crystal; symmetry; case; theory; remark; highest zone-center phonon frequency [cm⁻¹]
Lu; P63/mmc; at 4 GPa; DFT-PBEsol; without LO-TO splitting; 139
MgZnTe2; P-4m2; +0.5% biaxial strain in the (001) plane; DFT-PBEsol; without LO-TO splitting; 272
L11 PtAg; R-3m; -; MACE-MPA-0 (machine-learned potential); without LO-TO splitting; 165
spinel magnesium thioaluminate; -; -; DFT-PBEsol; without LO-TO splitting; 423